r²SCAN run on Sc6Sr2O3 in I4/mmm, No. 139 finished: volume per atom = 19.9 Å³/atom
r2SCAN+U run on CoScF6 in P21/c finished: volume per atom = 13.5 Å³/atom